Simulation summary

LAK on r2SCAN geometries run on a-In–Ga–Zn–O with cation ratio In:Ga:Zn = 1:2:1, O atom (bonded to 1 In and 2 Ga; 2.57 Å from the defect) at interstitial H (charge -1; as H on metal; nearest metals Zn at 1.6 Å, Ga at 1.9 Å, Ga at 3.0 Å, Ga at 3.1 Å and Ga at 3.2 Å) (remark: such values missed their lab check; a learned potential made the glass; usually not the lowest form at this charge) finished: nuclear quadrupole coupling constant C_Q of ¹⁷O = 5.95 MHz
HSE06 on r2SCAN geometries run on amorphous indium-zinc oxide (5:1 In:Zn), O atom (bonded to 4 In at 2.11 to 2.33 Å), melt-quench model no. 6, without defects (remark: such values missed their lab check; a learned potential made the glass) finished: nuclear quadrupole coupling constant C_Q of ¹⁷O = 2.55 MHz
LAK on r2SCAN geometries run on a-In–Ga–Zn–O with cation ratio In:Ga:Zn = 1:1:2, O atom (of a hydroxyl; neighbours Zn at 1.97 Å (which has 4 O), Zn at 2.00 Å (4 O), Zn at 2.38 Å (4 O); H at 0.982 Å; 0.98 Å from the defect) at interstitial H (charge +1; as a hydroxyl; nearest metals Zn at 2.3 Å, Zn at 2.4 Å, Ga at 2.8 Å, Zn at 3.1 Å and Ga at 3.2 Å) (remark: such values missed their lab check; a learned potential made the glass) finished: nuclear quadrupole coupling constant C_Q of ¹⁷O = 5.42 MHz, quadrupole asymmetry parameter η = 0.75
DFT (r2SCAN) run on amorphous In-Zn oxide (In:Zn = 1:2), O atom (bonded to 1 In and 3 Zn at 1.96 to 2.23 Å) (the higher in coupling of 2 such), defect-free, quenched sample 4 (remark: such values missed their lab check; a learned potential made the glass) finished: nuclear quadrupole coupling constant C_Q of ¹⁷O = 2.74 MHz, quadrupole asymmetry parameter η = 0.65
HSE06 on r2SCAN geometries run on amorphous indium-gallium oxide (1:1 In:Ga), O atom (bonded to 2 In and 2 Ga at 1.95 to 2.28 Å), melt-quench model no. 5, without defects (remark: such values missed their lab check; a learned potential made the glass) finished: nuclear quadrupole coupling constant C_Q of ¹⁷O = 1.93 MHz
HSE06 on r2SCAN geometries run on a-In–Ga–Zn–O with cation ratio In:Ga:Zn = 1:3:2, O atom (bonded to 1 In, 1 Ga and 2 Zn; 3.59 Å from the defect) at an O vacancy (charge 0; the missing O was bonded to 2 Ga and 2 Zn; nearest metals Zn at 1.5 Å, Ga at 1.5 Å, Zn at 2.3 Å, Ga at 2.3 Å and Ga at 3.5 Å) (remark: such values missed their lab check; a learned potential made the glass) finished: nuclear quadrupole coupling constant C_Q of ¹⁷O = 4.12 MHz
DFT (r2SCAN) run on amorphous indium-zinc oxide (2:1 In:Zn), O atom (bonded to 3 In and 1 Zn at 2.02 to 2.22 Å), melt-quench model no. 5, without defects (remark: such values missed their lab check; a learned potential made the glass; the sign means little, as η is near 1) finished: nuclear quadrupole coupling constant C_Q of ¹⁷O = 1.74 MHz, quadrupole asymmetry parameter η = 0.93
DFT (r2SCAN) run on amorphous gallium-zinc oxide (1:1 Ga:Zn), O atom (bonded to 3 Ga; 3.54 Å from the defect) at an O vacancy (charge +2; the missing O was bonded to 2 Ga and 1 Zn; nearest metals Zn at 2.1 Å, Ga at 2.1 Å, Ga at 2.5 Å, Ga at 3.1 Å and Ga at 3.7 Å) (remark: such values missed their lab check; a learned potential made the glass; includes a lasting rearrangement of the glass) finished: nuclear quadrupole coupling constant C_Q of ¹⁷O = 4.25 MHz, quadrupole asymmetry parameter η = 0.51